Calculated properties

[r2SCAN+rVV10] cubic Pt(100)/cubic NaBr(100): smallest cross-interface atomic separation = 2.68 angstrom, interface dipole = 2.13 eV